Computed values

HISS predicts that the (110) surface of TiTaMo2 [P4mm] (8.9 Å film) has a density of states within about 0.2 eV of the Fermi energy of 0.645 states/eV per atom.

r²SCAN predicts that tetragonal PtRuScSn [I-4m2] has a density of states within about 0.2 eV of the Fermi energy of 0.251 states/eV per atom and a mean Fermi speed of 7.777 10⁵ m/s.

r2SCAN+SOC predicts that the (100) surface of Nb2PdSi2 [P4/mbm] (19.1 Å film) has a density of states within about 0.2 eV of the Fermi energy of 0.667 states/eV per atom.

HSE06 gives the (001) facet of orthorhombic Ge6MoNb2 [C222] (d_slab = 13.4 Å) a density of states within about 0.2 eV of the Fermi energy of 0.441 states/eV per atom.

r2SCAN-L gives the (110) surface of Ni2VP3 [Pmc21] (9.0 Å film) a density of states within about 0.2 eV of the Fermi energy of 0.528 states/eV per atom.

PBEsol gives the (100) surface of YbCuSb2 [P4/nmm] (12.9 Å film) a density of states within about 0.2 eV of the Fermi energy of 1.125 states/eV per atom.

LDA gives a two-dimensional crystal of monoclinic PtS6SnTa [Cm] (1L) a density of states within about 0.2 eV of the Fermi energy of 0.384 states/eV per atom.

PBEsol predicts that the (10-11) facet of rhombohedral CPd2V2 [R-3m] (d_slab = 9.8 Å) has a density of states within about 0.2 eV of the Fermi energy of 0.840 states/eV per atom.

r2SCAN+D3(BJ) predicts that the (100) facet of orthorhombic Pd5SiZn2 [Pbam] (d_slab = 10.7 Å) has a density of states within about 0.2 eV of the Fermi energy of 0.288 states/eV per atom.

vdW-DF3-opt1 gives the (100) facet of orthorhombic Al3Ti2Zn [Cmmm] (d_slab = 7.7 Å) a density of states within about 0.2 eV of the Fermi energy of 0.653 states/eV per atom.

HSE06 gives the (111) facet of cubic CaTl3 [Pm-3m] (d_slab = 16.5 Å) (remark: doubtful) a density of states within about 0.2 eV of the Fermi energy of 0.543 states/eV per atom.

MS-B86bl gives a sheet of Hf3TiTe8 [R-3m] (2 layers) (remark: doubtful) a density of states within about 0.2 eV of the Fermi energy of 0.231 states/eV per atom.

HSE12+SOC gives the (001) surface of YAl [Cmcm] (6.6 Å film) a density of states within about 0.2 eV of the Fermi energy of 0.462 states/eV per atom.

r²SCAN predicts that tetragonal Al4CuNi2Pt [P4mm] has a density of states within about 0.2 eV of the Fermi energy of 0.308 states/eV per atom.

TM gives the (010) facet of monoclinic C2PS3Y6 [C2/m] (d_slab = 11.3 Å) a density of states within about 0.2 eV of the Fermi energy of 0.491 states/eV per atom.

HISS predicts that the (110) facet of cubic RuV3 [Fm-3m] (d_slab = 6.3 Å) has a density of states within about 0.2 eV of the Fermi energy of 0.532 states/eV per atom.